[HSE06+D3(BJ)] ZrSn₃S₈ (R3̄m, rhombohedral), lattice fixed to that of ZrSn₃Se₈: calculated smallest direct gap = 1.340 eV